{"formula": "monoclinic Ba2Si3O8", "sg": "P21/c", "case": "vanadium substituting for Si, 4e (0.15, 0.18, 0.39)", "xc": "r2SCAN with HSE06 band edges", "number of unpaired electrons per defect of charge +1": 0.00, "number of unpaired electrons per defect of charge 0": 1, "number of unpaired electrons per defect of charge -1": 2}
{"formula": "monoclinic HfO2", "sg": "P21/c", "case": "La on Hf's site next to a vacancy of O", "xc": "DFT-r2SCAN", "(2+/+) level relative to the valence band maximum [eV]": -0.62, "(+/0) level relative to the valence band maximum [eV]": 3.17, "(0/-) level relative to the valence band maximum [eV]": 3.87, "(-/2-) level relative to the valence band maximum [eV]": 4.64}
{"formula": "orthorhombic Li4PbO4", "sg": "Cmcm", "case": "(111) slab, terminated by O over 3 Li", "xc": "DFT-r2SCAN", "surface energy σ [J m-2]": 1.00}
{"formula": "NdPS", "sg": "Pnma", "case": "(101) surface, ending in Nd over Nd and S, from the bulk band edges", "xc": "DFT-HSE06", "remark": "4f levels left out", "ionisation energy [eV]": 4.14}
{"formula": "monoclinic KUBr6", "sg": "Cc", "xc": "r2SCAN+rVV10", "mean atomic volume [Å3/atom]": 37.3}
{"formula": "Mg4Se3S", "sg": "Pmn21", "case": "Se vacancy, site 2a at 0 0.16 0.62, in the growth that favours it most", "xc": "r2SCAN+rVV10 with HSE06 band edges", "remark": "further charges may be stable", "formation energy with the Fermi level at midgap [eV]": 1.16}
{"formula": "ThCr2Si2-type SrCo2Si2", "sg": "I4/mmm", "case": "(101) slab, terminated by Si over Co", "xc": "DFT-r2SCAN", "workfunction [eV]": 4.32}
{"formula": "breyite (CaSiO3)", "sg": "P-1", "case": "interstitial Si", "xc": "r2SCAN with HSE06 band edges", "(-/2-) level relative to the valence band maximum [eV]": 4.95, "(-/2-) level's depth below the conduction band minimum [eV]": 1.64}
{"formula": "triclinic Ag2VO2(AsO4)", "sg": "P-1", "case": "Mo substituting for vanadium", "xc": "DFT-HSE06", "(+/0) level relative to the valence band maximum [eV]": 1.57, "(+/0) level's depth below the conduction band minimum [eV]": 1.34}
{"formula": "monoclinic TlAlGeS3", "sg": "P21/m", "case": "Si substituting for Al, at the allowed chemical potentials that minimize its formation energy", "xc": "r2SCAN with HSE06 band edges", "formation energy with the Fermi level at midgap [eV]": 1.37}
{"formula": "orthorhombic SrNb8O14", "sg": "Pbam", "case": "neutral Sr vacancy, μ_Sr at the Sr-rich limit", "xc": "DFT-r2SCAN", "formation energy [eV]": 5.18}
{"formula": "Cu2HgIn2S5", "sg": "Cm", "case": "Sn on In's site, site 2a at 0.59 0 0.61, in the growth that favours it most", "xc": "r2SCAN with HSE06 band edges", "ΔE_f(q = +1) with the Fermi energy at the VBM [eV]": -0.17, "ΔE_f(q = 0) with the Fermi energy at the VBM [eV]": 0.57, "ΔE_f(q = -1) with the Fermi energy at the VBM [eV]": 2.04}
{"formula": "tetragonal LaOs4B4", "sg": "P42/n", "case": "(110) slab, terminated by La over B", "xc": "DFT-r2SCAN", "workfunction [eV]": 2.00}
{"formula": "monoclinic Ba3Bi2(PO4)4", "sg": "C2/c", "case": "O vacancy, 8f lattice site located at 0.07, 0.32, 0.4", "xc": "DFT-HSE06", "(2+/0) level relative to the valence band maximum [eV]": 3.20, "(2+/0) level's depth below the conduction band minimum [eV]": 2.34}
{"formula": "orthorhombic Ba4AgZn3", "sg": "Pmm2", "case": "(010) slab, terminated by Ba2AgZn over Ba2Zn2 and, on the other side, terminated by Ba2Zn2 over Ba2AgZn", "xc": "DFT-r2SCAN", "mean surface energy γ [J m-2]": 0.46, "average of the principal surface stresses (mean of both faces, tension positive) [N/m]": 0.2}
{"formula": "η2-CuAl", "sg": "C2/m", "case": "neutral Cu vacancy, site 4i at 0.11 0 0.45, Cu-rich", "xc": "DFT-r2SCAN", "unrelaxed defect formation energy [eV]": 1.03, "change in total magnetization [μB]": 0.0}
{"formula": "trigonal WSeS", "sg": "P-3m1", "case": "F substituting for S", "xc": "r2SCAN+rVV10 with HSE06 band edges", "300 K emission peak width (FWHM) for capture of a CBM electron by the +1 charge state [eV]": 0.33}
{"formula": "tetragonal CdSiP2", "sg": "I-42d", "case": "neutral Cd vacancy, μ_Cd at the Cd-rich limit", "xc": "DFT-r2SCAN", "unrelaxed defect formation energy [eV]": 3.65}
{"formula": "monoclinic TiSi2O6", "sg": "C2/c", "case": "Al substituting for Si, at the allowed chemical potentials that minimize its formation energy", "xc": "r2SCAN with HSE06 band edges", "remark": "further charges may be stable", "formation energy with the Fermi level at midgap [eV]": 1.00}
{"formula": "triclinic Bi3In4S10", "sg": "P-1", "case": "Se substituting for S, Wyck. 2i, x/a = 0.37, y/b = 0.52, z/c = 0.9", "xc": "r2SCAN with HSE06 band edges", "(2+/0) level relative to the valence band maximum [eV]": 0.62, "(2+/0) level's depth below the conduction band minimum [eV]": 0.96}
{"formula": "monoclinic C2H4K2N2O5", "sg": "P21/c", "case": "K vacancy, Wyckoff position 4e at (0.19, 0.74, 0.22), chemical potentials fixed by the host's decomposition products", "xc": "r2SCAN+rVV10 with HSE06 band edges", "remark": "further charges may be stable", "ΔE_f(q = 0) with the Fermi energy at the VBM [eV]": 1.41, "ΔE_f(q = -1) with the Fermi energy at the VBM [eV]": 3.16}
{"formula": "cubic BaLu2O4", "sg": "Fd-3m", "case": "(311) slab, terminated by a half-occupied layer of Lu over 2 O, from the bulk band edges", "xc": "DFT-r2SCAN", "CBM depth below vacuum [eV]": 0.86}
{"formula": "FeGa", "sg": "R-3m", "case": "(11-20) surface, ending in 2 Ga over Fe2Ga2", "xc": "DFT-r2SCAN", "surface energy σ [J m-2]": 1.38}
{"formula": "triclinic C8H11NO7", "sg": "P-1", "case": "(01-1) slab, terminated by H over O, a half-occupied layer of H, a half-occupied layer of H, H, NHO, H2O and H3O, from the bulk band edges", "xc": "DFT-HSE06", "CBM depth below vacuum [eV]": 2.57}
{"formula": "zinc-blende CdTe", "sg": "F-43m", "case": "P on Te's site", "xc": "DFT-HSE06", "spin magnetic moment in the -1 charge state [μB]": 0}
{"formula": "tetragonal Sn3O4", "sg": "P42/mbc", "case": "hole self-trapping", "xc": "DFT-r2SCAN", "self-trapping energy [eV]": 0.09, "level position above the VBM [eV]": 0.60, "energy cost of the lattice distortion [eV]": 0.51}
{"formula": "Ga8As7P", "sg": "F-43m", "case": "Ga vacancy, site 16e at 0.13 0.13 0.13", "xc": "r2SCAN with HSE06 band edges", "number of unpaired electrons per defect of charge -1": 2, "number of unpaired electrons per defect of charge -2": 1, "number of unpaired electrons per defect of charge -3": 0.00}
{"formula": "rocksalt SrSe", "case": "N substituting for Se", "xc": "r2SCAN+rVV10 with HSE06 band edges", "number of unpaired electrons per defect of charge +2": 1, "number of unpaired electrons per defect of charge +1": 2, "number of unpaired electrons per defect of charge 0": 1, "number of unpaired electrons per defect of charge -1": 0.00}
{"formula": "tetragonal Sc2TeO6", "sg": "P42/mnm", "case": "Sc vacancy, at the allowed chemical potentials that minimize its formation energy", "xc": "r2SCAN with HSE06 band edges", "remark": "further charges may be stable", "ΔE_f(q = +3) with the Fermi energy at the VBM [eV]": 5.30, "ΔE_f(q = +1) with the Fermi energy at the VBM [eV]": 5.50, "ΔE_f(q = 0) with the Fermi energy at the VBM [eV]": 6.62, "ΔE_f(q = -1) with the Fermi energy at the VBM [eV]": 7.96, "ΔE_f(q = -2) with the Fermi energy at the VBM [eV]": 8.64, "ΔE_f(q = -3) with the Fermi energy at the VBM [eV]": 10.07}
{"formula": "monoclinic AgMgGaSe3", "sg": "Cm", "case": "Al substituting for Mg", "xc": "r2SCAN+rVV10 with HSE06 band edges", "(+/0) level relative to the valence band maximum [eV]": 1.27, "(+/0) level's depth below the conduction band minimum [eV]": 0.03}
{"formula": "CuAu-I ordered InGaAs2", "sg": "P-4m2", "case": "As on In's site, in the growth that favours it most", "xc": "r2SCAN+rVV10 with HSE06 band edges", "remark": "further charges may be stable", "formation energy with the Fermi level at midgap [eV]": 1.13}
{"formula": "orthorhombic Si2N2O", "case": "Ti diffusing interstitially, q=+2, unpaired electrons: 2", "xc": "RPA+ on HSE06's orbitals", "remark": "this method missed its lab check", "[0 0 1] migration barrier [eV]": 0.95}